Relaxed structures from a DFT study of one N2 molecule in amorphous LaAlO3

They can include metastable forms, forms that only their symmetry keeps from distorting, and reference structures, such as a clean host or a free molecule. Many lattices were held, and may come from another functional. Learned potentials proposed many of the starting structures, and made any amorphous part.

A cell of the film with one added N2 (21 Al, 21 La, 2 N and 63 O atoms), relaxed in r2SCAN+rVV10:
107
Lattice="11.3085 -0.0974 0.2055 -0.0969 11.4172 0.0077 0.2044 0.0072 11.6078" pbc="T T T"
O 10.983 3.238 0.388
La 3.501 5.919 0.437
Al 9.372 4.224 0.529
O 0.989 5.917 0.528
Al 1.241 10.422 0.681
O 2.385 3.674 0.84
O 8.113 5.716 0.778
O 5.196 3.98 0.92
O 6.373 10.152 0.86
O 0.875 0.713 0.965
O 3.796 1.261 1.167
O 8.257 2.974 1.177
Al 0.6 4.371 1.34
O 4.7 7.726 1.434
Al 3.912 2.973 1.457
O 0.138 9.228 1.582
La 10.05 7.171 1.753
O 8.845 11.322 1.922
O 10.215 4.848 2.08
Al 7.665 10.058 2.073
O 8.13 8.378 2.21
La 4.522 10.37 2.299
La 6.876 4.696 2.506
O 2.123 10.442 2.473
La 1.669 1.386 2.882
O 6.083 2.223 2.998
O 1.014 4.054 3.046
O 3.333 5.903 3.06
Al 4.51 7.219 3.119
La 8.21 1.589 3.193
Al 0.624 9.79 3.155
O 3.612 3.134 3.258
O 6.084 6.661 3.631
Al 2.56 4.504 3.735
O 6.864 10.432 3.679
O 3.91 8.64 3.96
O 11.226 11.119 4.052
O 3.919 0.613 4.185
Al 4.822 2.14 4.157
O 9.853 6.869 4.177
O 8.262 3.898 4.258
O 0.867 8.498 4.353
La 7.697 7.961 4.651
La 10.406 4.543 4.827
Al 2.506 8.667 5.026
O 0.334 2.184 5.062
N 5.122 5.004 5.188
Al 10.713 0.583 5.4
O 9.025 1.047 5.382
O 2.2 4.203 5.42
Al 10.797 7.645 5.458
Al 3.516 0.189 5.845
O 5.348 2.456 5.759
O 2.509 10.153 5.934
N 4.436 5.333 6.007
O 9.702 8.893 6.018
Al 1.525 2.765 6.227
La 6.989 11.277 6.197
O 2.841 7.509 6.254
La 7.246 3.89 6.463
O 11.209 6.296 6.495
O 7.85 6.276 6.569
O 2.635 1.474 6.661
O 6.678 8.813 6.732
O 10.963 -0.08 6.993
O 4.76 11.281 6.965
O 9.426 3.907 7.094
La 2.033 5.707 7.362
La 4.364 8.872 7.437
Al 9.86 9.901 7.435
O 7.118 1.703 7.699
O 0.932 3.491 7.669
Al 7.028 7.328 7.707
O 5.369 6.722 7.974
O 8.429 10.748 7.964
La 9.53 1.793 8.195
La 4.736 2.065 8.152
La 1.302 11.188 8.518
La 9.743 5.816 8.637
O 6.135 4.041 8.666
O 10.82 9.181 8.674
O 2.877 9.639 8.916
O 3.498 4.645 9.095
Al 5.103 5.4 9.095
O 7.966 7.356 9.185
O 0.743 5.781 9.313
O 11.301 1.347 9.63
O 2.891 1.378 9.8
La 1.421 3.294 9.961
O 5.281 9.027 10.006
La 7.082 10.808 10.035
O 8.419 1.335 10.288
O 9.233 4.22 10.312
O 5.464 1.112 10.353
Al 3.572 9.101 10.414
Al 10.501 9.16 10.397
O 5.569 5.977 10.674
Al 1.021 6.86 10.654
O 2.601 7.663 10.735
O 0.514 10.314 10.742
La 7.059 3.168 10.768
O 10.761 7.531 10.975
O 8.997 9.829 10.952
Al 3.89 0.717 11.087
La 6.991 7.656 11.437
O 3.218 10.44 11.558
La 10.277 0.765 11.675

A cell of the film with one added N2 (21 Al, 21 La, 2 N and 63 O atoms), relaxed in r2SCAN+rVV10:
107
Lattice="11.3085 -0.0974 0.2055 -0.0969 11.4172 0.0077 0.2044 0.0072 11.6078" pbc="T T T"
O 1.151 5.624 0.185
O 10.955 3.151 0.434
La 3.639 5.739 0.379
Al 9.412 4.276 0.503
O 8.173 5.765 0.737
Al 1.168 10.507 0.693
O 2.41 3.539 0.845
O 5.226 3.834 0.916
O 6.232 10.023 0.926
O 0.83 0.78 0.993
O 3.853 1.164 1.191
O 8.256 3.057 1.175
Al 0.649 4.321 1.29
Al 3.918 2.872 1.469
N 2.551 8.045 1.638
O 0.006 9.413 1.637
O 5.292 6.918 1.654
O 8.751 -0.041 1.831
La 10.026 7.268 1.754
O 10.34 4.981 1.946
N 1.651 7.472 1.971
Al 7.576 10.04 2.099
O 8.066 8.363 2.305
La 6.866 4.803 2.446
O 2.1 10.504 2.533
La 4.516 10.475 2.45
La 1.618 1.444 2.902
O 1.014 4.032 3.021
O 3.358 5.804 3.147
La 8.281 1.692 3.197
O 3.583 3.082 3.232
Al 0.591 9.87 3.209
Al 4.679 6.93 3.326
O 6.184 2.393 3.38
O 6.782 10.425 3.7
Al 2.554 4.442 3.765
O 4.007 8.499 3.818
O 11.187 11.187 4.077
O 8.341 4.035 4.195
O 6.071 6.296 4.211
O 9.871 6.926 4.175
O 4.023 0.71 4.303
Al 4.761 2.325 4.336
O 0.894 8.544 4.36
La 7.705 7.932 4.715
La 10.428 4.579 4.871
Al 2.599 8.574 4.913
O 0.282 2.221 5.081
Al 10.684 0.613 5.437
O 9.004 1.033 5.356
O 2.201 4.143 5.433
Al 10.82 7.687 5.46
O 2.658 10.058 5.808
Al 3.501 0.169 5.883
O 4.93 3.031 5.893
O 9.709 8.925 6.037
O 2.97 7.418 6.13
La 6.976 11.255 6.155
Al 1.493 2.735 6.252
La 7.047 4.175 6.265
O 11.266 6.321 6.456
O 7.973 6.383 6.621
O 2.526 1.383 6.689
O 6.66 8.83 6.774
O 10.926 -0.052 7.023
O 9.301 3.97 7.024
O 4.758 11.329 6.988
La 2.137 5.667 7.288
O 7.044 1.788 7.391
La 4.345 8.858 7.421
Al 9.818 9.934 7.467
O 0.896 3.512 7.661
Al 7.031 7.355 7.737
O 5.39 6.639 7.863
O 8.377 10.783 7.989
La 9.391 1.878 8.125
La 4.73 2.119 8.126
La 9.745 5.814 8.54
O 6.219 4.018 8.621
La 1.229 11.254 8.58
O 10.761 9.211 8.714
O 2.802 9.636 8.86
Al 5.152 5.353 9.023
O 3.549 4.593 9.062
O 0.75 5.863 9.121
O 7.963 7.35 9.205
O 11.208 1.413 9.613
O 2.838 1.414 9.84
La 1.367 3.351 9.953
O 5.228 9.022 9.976
La 7.041 10.764 10.081
O 8.336 1.342 10.232
O 5.441 1.074 10.334
O 9.296 4.224 10.292
Al 3.513 9.112 10.358
Al 10.473 9.144 10.436
Al 1.111 6.811 10.528
O 5.651 5.867 10.605
O 2.705 7.579 10.649
La 7.07 3.221 10.751
O 0.412 10.394 10.771
O 10.922 7.561 11.038
O 8.911 9.659 11.02
Al 3.869 0.698 11.078
La 7.045 7.605 11.444
O 3.115 10.433 11.522
La 10.231 0.839 11.656

A cell of the film with one added N2 (21 Al, 21 La, 2 N and 63 O atoms), relaxed in r2SCAN+rVV10:
107
Lattice="11.3085 -0.0974 0.2055 -0.0969 11.4172 0.0077 0.2044 0.0072 11.6078" pbc="T T T"
O 11.025 3.226 0.393
Al 9.46 4.26 0.505
O 1.034 5.94 0.514
La 3.579 5.909 0.455
O 8.145 5.682 0.674
Al 1.172 10.449 0.652
N 6.443 1.549 0.779
O 2.403 3.743 0.759
O 6.284 9.886 0.939
O 0.737 0.691 1.029
O 5.238 3.907 0.987
O 3.665 1.281 1.126
O 8.369 3.007 1.181
Al 0.647 4.39 1.312
Al 3.85 2.985 1.409
O 0.219 9.218 1.6
N 6.232 0.903 1.663
O 5.258 7.012 1.668
La 10.129 7.19 1.782
O 8.698 11.329 1.937
O 10.279 4.911 2.019
Al 7.625 9.964 2.131
O 8.151 8.286 2.269
La 6.922 4.82 2.477
La 4.535 10.355 2.468
O 2.188 10.474 2.522
La 1.647 1.389 2.883
O 1.021 3.968 3
O 3.251 5.873 3.094
La 8.401 1.754 3.236
O 3.615 3.126 3.207
Al 0.707 9.776 3.174
Al 4.642 6.913 3.33
O 6.335 2.573 3.746
Al 2.536 4.458 3.738
O 6.788 10.218 3.738
O 3.981 8.472 3.808
O 11.278 11.074 4.074
O 8.446 4.09 4.199
O 6.027 6.249 4.199
O 9.907 6.895 4.205
O 4.095 0.74 4.298
O 0.929 8.461 4.344
Al 4.751 2.398 4.392
La 7.72 7.888 4.715
La 10.489 4.579 4.925
Al 2.608 8.532 4.924
O 0.307 2.157 5.045
O 9.06 0.947 5.313
Al 10.742 0.527 5.407
O 2.127 4.184 5.399
Al 10.834 7.691 5.477
O 2.686 10.05 5.763
Al 3.518 0.17 5.861
O 4.764 3.127 5.958
O 9.704 8.927 6.014
La 6.965 11.246 6.085
Al 1.496 2.729 6.219
La 7.03 4.122 6.191
O 2.999 7.399 6.15
O 11.275 6.366 6.534
O 7.954 6.359 6.621
O 2.516 1.367 6.665
O 6.674 8.817 6.768
O 10.937 -0.081 7.019
O 9.311 3.983 7.03
O 4.764 11.331 6.98
O 7.034 1.839 7.231
La 2.143 5.663 7.312
La 4.362 8.87 7.415
Al 9.79 9.934 7.447
O 0.865 3.515 7.615
Al 7.022 7.336 7.736
O 5.369 6.663 7.886
O 8.352 10.807 7.945
La 9.382 1.882 8.082
La 4.721 2.142 8.119
La 9.777 5.852 8.544
O 6.236 4.046 8.602
La 1.211 11.234 8.565
O 10.72 9.189 8.688
O 2.775 9.592 8.842
O 3.556 4.545 8.994
Al 5.13 5.356 9.018
O 7.961 7.348 9.207
O 0.834 5.837 9.264
O 11.173 1.393 9.607
O 2.767 1.415 9.802
La 1.344 3.334 9.905
O 5.219 9.018 9.973
La 7.012 10.795 10.012
O 8.283 1.424 10.156
O 5.341 0.977 10.258
O 9.363 4.246 10.28
Al 3.508 9.136 10.349
Al 10.428 9.16 10.407
O 5.613 5.862 10.615
Al 1.062 6.881 10.643
La 7.139 3.474 10.708
O 0.398 10.365 10.748
O 2.65 7.674 10.789
Al 3.787 0.714 11.049
O 10.795 7.553 10.99
O 8.911 9.805 10.971
La 7.06 7.614 11.449
O 3.103 10.448 11.504
La 10.168 0.833 11.634

A cell of the film with one added N2 (21 Al, 21 La, 2 N and 63 O atoms), relaxed in r2SCAN+rVV10:
107
Lattice="11.3085 -0.0974 0.2055 -0.0969 11.4172 0.0077 0.2044 0.0072 11.6078" pbc="T T T"
O 11.012 3.255 0.406
Al 9.445 4.293 0.501
O 1.01 5.953 0.515
La 3.567 5.952 0.486
O 8.231 5.81 0.686
Al 1.191 10.481 0.664
N 6.644 0.896 0.839
O 2.432 3.776 0.788
O 0.747 0.725 1.034
O 5.288 3.92 0.974
O 6.263 9.877 0.991
O 3.654 1.32 1.134
O 8.28 3.096 1.16
Al 0.646 4.407 1.334
Al 3.894 3.021 1.427
O 0.195 9.26 1.599
N 6.081 1.409 1.664
O 5.306 6.981 1.698
La 10.139 7.21 1.798
O 8.709 11.337 1.983
O 10.274 4.898 2.071
Al 7.623 9.975 2.167
O 8.163 8.309 2.316
La 6.95 4.991 2.396
O 2.192 10.482 2.475
La 4.545 10.455 2.491
La 1.66 1.437 2.888
O 1.075 3.982 3.01
O 3.246 5.931 3.119
La 8.391 1.813 3.237
O 3.761 3.201 3.234
Al 0.716 9.802 3.165
Al 4.649 6.96 3.353
O 6.743 10.254 3.736
Al 2.588 4.485 3.762
O 3.98 8.535 3.782
O 0.017 11.206 3.881
O 8.328 4.122 4.167
O 6.029 6.299 4.226
O 9.897 6.899 4.218
O 3.877 0.802 4.308
O 6.423 2.048 4.291
O 0.929 8.47 4.321
Al 4.737 2.36 4.505
La 7.717 7.933 4.757
La 10.444 4.602 4.893
Al 2.607 8.547 4.907
O 0.306 2.199 5.046
O 9.085 0.994 5.305
Al 10.759 0.559 5.406
O 2.129 4.206 5.411
Al 10.841 7.704 5.474
O 2.644 10.049 5.786
Al 3.422 0.191 5.891
La 7.027 -0.016 6.03
O 4.702 3.225 6.005
O 9.726 8.95 6.013
O 3.029 7.406 6.116
Al 1.473 2.771 6.238
La 7.012 4.131 6.224
O 11.274 6.374 6.526
O 2.461 1.397 6.726
O 7.947 6.384 6.652
O 6.675 8.862 6.779
O 4.819 -0.017 6.942
O 10.948 -0.047 7.02
O 9.308 4.001 6.99
La 2.139 5.702 7.311
O 7.019 1.888 7.367
La 4.368 8.911 7.39
Al 9.783 9.975 7.436
O 0.838 3.563 7.631
Al 7.016 7.38 7.752
O 5.359 6.717 7.915
O 8.353 10.866 7.915
La 9.42 1.91 8.076
La 4.676 2.209 8.134
La 9.757 5.863 8.55
La 1.206 11.249 8.586
O 6.224 4.107 8.653
O 10.703 9.24 8.695
O 2.767 9.587 8.829
O 3.544 4.594 9.019
Al 5.12 5.414 9.056
O 7.965 7.405 9.216
O 0.826 5.879 9.27
O 11.191 1.421 9.627
O 2.788 1.457 9.798
La 1.339 3.373 9.916
O 5.225 9.098 9.967
La 7.026 10.856 9.954
O 8.338 1.433 10.15
O 5.381 1.114 10.311
O 9.326 4.265 10.281
Al 3.51 9.171 10.343
Al 10.417 9.192 10.413
O 5.568 5.967 10.646
La 7.104 3.337 10.706
Al 1.057 6.918 10.652
O 2.643 7.723 10.83
O 0.392 10.394 10.764
O 10.795 7.594 11.002
O 8.897 9.856 10.966
Al 3.804 0.772 11.05
La 7.051 7.684 11.426
O 3.111 10.506 11.473
La 10.182 0.822 11.651

A cell of the film with one added N2 (21 Al, 21 La, 2 N and 63 O atoms), relaxed in r2SCAN+rVV10:
107
Lattice="11.3085 -0.0974 0.2055 -0.0969 11.4172 0.0077 0.2044 0.0072 11.6078" pbc="T T T"
O 11.012 3.283 0.347
O 4.793 3.835 0.311
Al 9.385 4.132 0.339
O 7.849 5.292 0.41
La 3.586 5.912 0.581
O 1.025 6.027 0.628
Al 1.304 10.54 0.632
O 2.181 3.681 0.809
O 0.821 0.772 0.931
O 8.516 2.698 1.039
O 6.286 9.933 0.985
O 3.83 1.221 1.097
Al 3.684 2.932 1.237
Al 0.544 4.437 1.313
O 0.26 9.411 1.614
O 5.444 6.854 1.739
O 10.074 4.999 1.841
La 10.555 7.342 1.905
O 8.73 11.243 1.993
N 6.17 3.247 2.066
O 8.27 8.118 2.112
Al 7.694 9.831 2.078
O 2.277 10.554 2.423
La 7.79 5.662 2.643
La 4.681 10.644 2.58
La 1.544 1.509 2.851
N 5.948 3.888 2.964
O 0.942 4.198 3.05
La 8.142 1.665 3.135
O 3.59 3.124 3.077
O 3.36 5.898 3.207
Al 0.855 9.877 3.189
Al 4.781 6.942 3.386
Al 2.559 4.478 3.745
O 4.043 8.53 3.74
O 6.929 9.996 3.734
O 5.938 1.199 3.769
O 0.063 11.207 3.913
O 8.336 3.966 4.24
O 9.847 6.797 4.205
O 0.945 8.38 4.183
O 3.4 0.866 4.346
Al 4.583 2.18 4.329
O 6.185 6.471 4.345
Al 2.643 8.459 4.823
La 7.776 8.11 4.904
O 0.279 2.194 5.066
La 10.452 4.429 5.11
O 9.044 0.945 5.186
Al 10.716 0.552 5.4
O 2.227 4.076 5.411
Al 10.872 7.622 5.419
O 2.572 9.95 5.745
O 4.937 3.055 5.767
Al 3.267 0.131 5.907
O 3.041 7.319 6.043
O 9.852 8.924 6.009
La 7.027 -0.03 6.072
Al 1.474 2.705 6.265
La 6.969 4.29 6.296
O 11.297 6.313 6.494
O 8.043 6.435 6.726
O 4.667 11.337 6.825
O 2.431 1.359 6.865
O 6.701 8.872 6.902
O 10.964 -0.039 7.018
O 9.237 4.004 7.048
O 7.021 1.866 7.311
La 2.127 5.659 7.286
La 4.356 8.843 7.329
Al 9.843 9.963 7.438
O 0.735 3.581 7.563
O 5.415 6.587 7.809
Al 7.03 7.356 7.819
O 8.397 10.842 7.891
La 4.711 2.161 8.089
La 9.398 1.93 8.192
La 9.774 5.818 8.608
La 1.224 11.186 8.635
O 6.238 4.059 8.732
O 10.706 9.2 8.722
O 3.557 4.464 8.805
O 2.762 9.457 8.777
Al 5.083 5.356 9.034
O 0.877 5.82 9.319
O 7.971 7.354 9.282
O 11.222 1.368 9.635
O 2.873 1.419 9.802
La 1.345 3.284 9.894
O 5.242 9.052 9.879
La 7.07 10.727 9.961
O 9.408 4.067 10.107
O 5.485 1.02 10.227
O 8.32 1.305 10.183
Al 3.536 9.098 10.299
Al 10.453 9.152 10.449
O 5.335 6.175 10.542
Al 1.099 6.883 10.671
La 7.024 3.201 10.827
O 0.461 10.325 10.765
O 2.663 7.688 10.861
Al 3.937 0.696 11.002
O 8.951 9.82 11.024
O 10.825 7.55 11.063
La 6.983 7.567 11.402
O 3.166 10.469 11.387
La 10.157 0.78 11.688

A cell of the film with one added N2 (21 Al, 21 La, 2 N and 63 O atoms), relaxed in r2SCAN+rVV10:
107
Lattice="11.4109 -0.0648 0.4733 -0.0711 11.2932 -0.0575 0.4808 -0.0543 11.5943" pbc="T T T"
O 3.594 5.217 0.157
O 2.911 8.981 0.151
O 10.228 10.923 0.374
La 0.396 8.762 0.472
O 5.571 9.621 0.708
La 7.349 10.947 0.723
O 9.533 2.45 0.802
N 7.655 7.145 0.907
N 7.847 8.239 0.973
O 5.602 1.465 1.131
Al 1.34 2.546 1.212
La 8.304 4.387 1.411
La 3.856 10.848 1.463
Al 10.069 0.963 1.561
Al 0.482 5.658 1.561
O 1.238 4.127 1.959
O 2.446 1.428 2.068
O 1.51 6.979 2.136
La 3.455 4.959 2.408
O 4.904 6.863 2.367
O 0.596 10.241 2.382
O 11.398 1.601 2.579
O 8.853 0.266 2.656
Al 5.782 2.207 2.728
Al 1.148 0.552 2.925
O 10.396 5.261 2.912
O 10.255 8.046 2.88
O 7.234 3.135 3.01
O 7.848 6.235 3.367
O 4.714 3.411 3.485
O 5.188 0.784 3.649
Al 9.519 6.622 3.577
Al 2.147 7.67 3.625
Al 5.019 8.044 3.676
O 3.431 8.903 3.655
O 6.206 9.387 3.79
Al 11.037 9.179 3.972
Al 9.037 0.131 4.38
O 2.824 6.258 4.39
O 0.844 8.466 4.516
O 1.564 0.473 4.583
La 6.399 4.918 4.627
Al 5.897 10.909 4.601
La 11.012 3.464 4.661
O 2.03 3.589 4.719
O 9.784 9.953 4.892
O 9.912 1.466 5.061
La 3.561 1.974 5.223
O 5.516 7.267 5.189
O 7.527 0.072 5.276
O 9.655 6.823 5.346
O 8.672 4.17 5.445
Al 2.368 5.099 5.601
La 7.705 8.447 5.56
La 2.548 9.917 6.025
O 4.847 10.826 6.022
O 0.742 5.417 6.12
O 5.686 3.087 6.355
Al 8.897 5.591 6.407
La 7.989 2.201 6.719
O 3.62 4.867 6.803
O 7.333 6.246 6.766
La 11.357 0.69 6.969
O 2.457 0.879 7.001
O 10.761 2.975 7.036
La 11.233 7.568 7.096
O 2.515 7.878 7.096
O 0.393 9.834 7.126
O 6.589 9.211 7.51
La 4.958 7.065 7.615
Al 4.809 3.868 7.673
Al 5.436 10.569 7.677
Al 11.342 4.417 7.835
O 9.864 5.434 7.855
O 9.185 0.566 8.12
O 9.146 8.278 8.067
O 6.345 0.616 8.463
O 4.148 9.814 8.583
O 5.556 5.063 8.699
O 7.928 3.185 8.817
O 0.68 3.92 8.819
O 0.692 6.761 8.829
Al 2.089 7.836 8.795
O 4.039 2.923 8.942
Al 7.645 8.678 8.857
Al 7.881 0.288 9.219
La 2.385 1.281 9.305
O 11.548 0.848 9.422
La 7.853 5.435 9.393
O 3.474 7.098 9.577
O 6.63 7.504 9.647
O 1.719 9.346 9.709
La 10.607 9.955 9.713
O 8.052 10.004 9.924
La 2.617 4.799 9.99
La 10.12 2.564 10.056
Al 3.398 9.805 10.189
La 6.03 2.588 10.542
O 8.009 1.215 10.686
Al 11.043 6.347 10.701
O 9.804 5.122 10.811
O 3.726 0.121 10.886
O 1.934 2.727 11.127
O 10.597 7.999 11.107
O 7.106 4.34 11.443
O 0.839 6.041 11.483
La 5.132 7.303 11.575

A cell of the film with one added N2 (21 Al, 21 La, 2 N and 63 O atoms), relaxed in r2SCAN+rVV10:
107
Lattice="11.4109 -0.0648 0.4733 -0.0711 11.2932 -0.0575 0.4808 -0.0543 11.5943" pbc="T T T"
La 1.016 8.618 0.426
O 6.108 9.055 0.729
La 8.363 9.092 0.788
Al 1.15 2.403 0.909
La 4.83 11.055 0.875
O 9.29 2.68 1.123
La 8.001 4.887 1.243
O 5.003 2.741 1.283
Al 9.744 0.989 1.514
O 2.375 1.252 1.509
Al 0.424 5.554 1.468
O 1.212 4.006 1.619
O 1.594 6.731 2.1
La 3.468 4.629 2.186
O 0.613 10.142 2.227
O 11.312 1.43 2.367
O 4.869 6.544 2.408
Al 1.28 0.466 2.65
O 10.166 8.075 2.642
O 10.264 5.249 2.7
Al 5.738 2.482 2.817
O 8.86 0.465 2.927
O 7.216 3.375 3.081
O 7.786 6.396 3.143
O 5.495 0.824 3.381
Al 9.484 6.655 3.396
Al 5.017 7.901 3.565
O 6.149 9.304 3.599
La 9.446 2.961 3.654
Al 2.117 7.282 3.698
O 3.374 8.516 3.731
Al 11.055 9.088 3.788
O 4.667 3.455 3.866
O 1.771 0.495 4.322
O 0.781 8.262 4.325
Al 5.993 10.851 4.391
N 0.254 3.748 4.5
O 2.458 5.789 4.531
Al 9.098 0.002 4.599
La 6.205 4.984 4.825
O 9.813 9.774 4.779
O 9.59 6.815 5.148
O 5.529 7.257 5.141
N 11.484 4.767 5.188
O 7.471 11.085 5.283
O 9.784 1.389 5.418
La 3.898 1.81 5.416
La 7.694 8.424 5.405
O 8.482 4.059 5.505
La 2.516 9.855 5.736
O 2.167 3.144 5.805
O 4.913 10.785 5.818
Al 2.47 4.867 6.036
Al 8.889 5.582 6.205
La 0.438 1.289 6.363
O 5.834 2.932 6.617
O 4.124 5.044 6.632
O 7.365 6.252 6.72
O 0.35 10.013 6.78
O 2.704 0.629 7.028
La 11.245 7.642 6.961
O 2.432 7.94 6.997
La 8.09 2.096 7.253
O 1.332 5.21 7.343
O 6.713 9.154 7.357
Al 5.573 10.507 7.47
O 9.936 5.594 7.554
La 4.997 7.138 7.626
Al 4.914 3.923 7.739
O 10.651 2.973 7.907
O 9.242 8.334 8.015
Al 11.155 4.595 8.274
O 6.488 0.462 8.4
O 4.387 9.585 8.391
Al 2.048 8.003 8.7
O 0.401 0.896 8.768
O 5.74 5.022 8.789
O 0.408 7.391 8.849
Al 7.713 8.699 8.756
O 9.105 0.705 8.94
O 3.841 3.123 8.891
La 2.605 1.132 9.275
La 8.027 5.569 9.29
O 7.98 3.223 9.371
La 10.691 10.069 9.444
O 3.301 7.055 9.509
O 6.647 7.505 9.473
O 1.99 9.551 9.652
Al 7.624 0.179 9.769
La 2.355 4.867 9.94
O 10.881 4.856 10.006
Al 3.735 9.753 10.01
O 8.113 9.818 10.026
La 10.287 2.311 10.258
O 4.215 0.092 10.56
La 5.821 3.066 10.639
O 1.431 2.634 10.796
Al 10.902 6.667 10.76
O 6.941 0.853 11.218
O 9.191 6.571 11.31
O 6.854 5.051 11.4
O 10.904 8.489 11.361
O 3.99 4.933 11.495
O 0.779 6.209 11.462
La 5.372 7.072 11.512
O 3.863 8.981 11.593
O 10.186 -0.09 11.738

A cell of the film with one added N2 (21 Al, 21 La, 2 N and 63 O atoms), relaxed in r2SCAN+rVV10:
107
Lattice="11.4109 -0.0648 0.4733 -0.0711 11.2932 -0.0575 0.4808 -0.0543 11.5943" pbc="T T T"
O 3.64 5.238 0.154
O 2.977 9.001 0.156
La 0.485 8.763 0.477
O 5.626 9.655 0.709
La 7.402 10.998 0.72
O 9.576 2.546 0.826
N 7.721 7.208 0.919
N 7.911 8.302 0.972
O 5.641 1.526 1.133
Al 1.38 2.577 1.201
La 8.338 4.469 1.411
La 3.916 10.882 1.469
Al 10.079 1.044 1.574
Al 0.525 5.684 1.561
O 1.282 4.156 1.952
O 2.488 1.461 2.057
O 1.56 7.004 2.135
La 3.498 4.99 2.406
O 4.96 6.888 2.37
O 0.641 10.279 2.363
O 11.439 1.637 2.577
O 8.874 0.342 2.673
Al 5.83 2.257 2.732
Al 1.193 0.587 2.916
O 10.441 5.3 2.915
O 10.317 8.081 2.872
O 7.27 3.207 3.007
O 7.896 6.302 3.385
O 4.754 3.451 3.496
Al 9.575 6.667 3.582
Al 2.195 7.703 3.624
O 3.478 8.937 3.641
O 5.246 0.83 3.652
Al 5.067 8.081 3.671
O 6.251 9.429 3.786
Al 11.087 9.221 3.963
Al 9.081 0.174 4.39
O 2.873 6.294 4.389
O 0.895 8.509 4.509
O 1.612 0.506 4.574
La 6.442 4.962 4.631
Al 5.949 10.951 4.604
La 11.057 3.499 4.66
O 2.072 3.627 4.722
O 9.829 9.99 4.878
O 9.96 1.504 5.075
La 3.612 2.016 5.224
O 5.558 7.312 5.19
O 7.576 0.106 5.293
O 9.713 6.872 5.347
O 8.723 4.213 5.442
La 7.748 8.483 5.546
Al 2.415 5.137 5.602
La 2.598 9.956 6.015
O 4.894 10.863 6.02
O 0.795 5.466 6.127
O 5.74 3.131 6.357
Al 8.949 5.637 6.399
La 8.045 2.248 6.733
O 3.67 4.904 6.802
O 7.387 6.296 6.759
La 11.417 0.738 6.979
O 2.512 0.918 6.997
O 10.813 3.022 7.034
La 11.282 7.616 7.099
O 2.571 7.925 7.098
O 0.447 9.879 7.125
O 6.648 9.253 7.504
La 5.009 7.112 7.618
Al 4.861 3.911 7.674
Al 5.495 10.611 7.672
Al 11.386 4.465 7.834
O 9.913 5.484 7.848
O 9.25 0.624 8.147
O 9.209 8.32 8.102
O 6.404 0.665 8.448
O 4.213 9.857 8.589
O 5.61 5.107 8.696
O 7.989 3.238 8.826
O 0.712 3.98 8.827
O 0.742 6.813 8.831
Al 2.141 7.882 8.795
O 4.089 2.969 8.945
Al 7.697 8.731 8.862
Al 7.929 0.348 9.229
La 2.461 1.299 9.306
O 11.626 0.89 9.422
La 7.913 5.49 9.382
O 3.523 7.138 9.579
O 6.678 7.554 9.646
O 1.782 9.391 9.717
La 10.656 10.002 9.724
O 8.095 10.061 9.926
La 2.66 4.834 9.985
La 10.189 2.596 10.076
Al 3.467 9.831 10.196
La 6.08 2.665 10.557
O 8.042 1.279 10.695
Al 11.094 6.394 10.701
O 9.845 5.182 10.813
O 3.784 0.145 10.899
O 1.963 2.752 11.114
O 10.67 8.048 11.126
O 7.133 4.437 11.444
O 0.889 6.076 11.484
La 5.201 7.323 11.577
O 10.644 10.977 11.939

A cell of the film with one added N2 (21 Al, 21 La, 2 N and 63 O atoms), relaxed in r2SCAN+rVV10:
107
Lattice="11.4109 -0.0648 0.4733 -0.0711 11.2932 -0.0575 0.4808 -0.0543 11.5943" pbc="T T T"
La 1.011 8.494 0.497
N 11.35 10.777 0.613
O 6.032 9.284 0.831
La 4.63 11.236 0.833
O 9.383 2.833 1.021
La 8.179 9.591 1.032
Al 1.221 2.407 1.15
O 4.869 2.617 1.296
La 8.127 4.754 1.429
Al 9.636 1.221 1.622
Al 0.452 5.525 1.585
O 2.378 1.205 1.802
O 1.2 3.982 1.961
O 1.576 6.809 2.118
La 3.534 4.707 2.245
O 4.881 6.683 2.401
O 0.704 10.005 2.359
O 11.277 1.435 2.52
O 8.782 0.131 2.717
Al 1.203 0.362 2.797
Al 5.684 2.461 2.82
O 10.15 8.064 2.799
O 7.126 3.387 3.009
O 10.377 5.254 2.963
O 7.816 6.392 3.34
O 5.399 0.808 3.394
Al 9.511 6.639 3.574
Al 2.143 7.382 3.706
Al 5.017 7.933 3.652
O 6.2 9.302 3.732
O 3.39 8.617 3.837
O 4.643 3.452 3.891
Al 11.059 9.059 3.932
O 2.699 5.86 4.311
Al 9.059 0.046 4.446
Al 5.963 10.897 4.433
O 1.628 0.321 4.479
O 0.791 8.229 4.475
La 10.875 3.377 4.639
La 6.35 4.898 4.772
O 9.837 9.87 4.872
O 1.772 3.221 4.999
O 9.892 1.389 5.14
La 3.605 1.811 5.227
O 5.497 7.209 5.201
O 7.54 -0.056 5.311
O 9.652 6.793 5.333
O 8.637 4.103 5.49
La 7.685 8.402 5.474
Al 2.268 4.826 5.627
O 4.854 10.85 5.836
La 2.566 9.775 5.928
O 0.684 5.307 6.178
Al 8.883 5.565 6.366
O 5.775 3.013 6.522
O 3.585 4.761 6.785
O 7.349 6.259 6.76
La 11.569 0.767 6.917
O 2.524 0.787 6.983
O 0.335 9.863 7.024
La 8.008 2.092 7.058
La 11.208 7.53 7.102
O 2.379 7.779 7.054
O 10.529 2.872 7.191
O 6.653 9.177 7.398
Al 5.504 10.537 7.483
La 4.939 7.072 7.618
Al 4.79 3.86 7.698
Al 11.193 4.339 7.846
O 9.817 5.452 7.828
O 9.19 8.304 8.195
O 4.218 9.628 8.297
O 6.42 0.511 8.354
O 5.592 5.068 8.667
O 9.075 0.713 8.799
Al 2.038 7.853 8.763
Al 7.625 8.739 8.833
O 0.508 3.964 8.866
O 3.962 3.049 9.02
O 0.525 6.989 8.974
O 7.939 3.201 9.241
O 11.678 0.824 9.329
La 2.506 1.268 9.261
La 7.904 5.557 9.333
O 6.564 7.549 9.547
O 3.38 7.063 9.562
La 10.512 10.07 9.582
Al 7.573 0.296 9.703
O 1.868 9.372 9.66
La 2.425 4.814 9.948
Al 3.601 9.728 9.968
O 8.004 9.928 10.049
La 10.189 2.439 10.218
O 4.079 0.077 10.474
La 5.824 3.136 10.695
O 9.644 5.492 10.943
Al 10.916 6.64 10.874
O 6.855 0.965 11.15
O 1.695 2.689 11.062
N 1.326 0.017 11.254
O 10.543 8.298 11.415
O 6.894 5.111 11.507
O 0.762 6.086 11.545
O 4.024 5.025 11.595
La 5.349 7.139 11.591
O 3.75 9.016 11.601
O 9.867 0.233 11.705
